Simulation summary

| Crystal | Symmetry | Method | Atomic volume [Å³/atom] |
|---|---|---|---|
| U2CoC2 | I4/mmm, #139 | r2SCAN | 13.8 |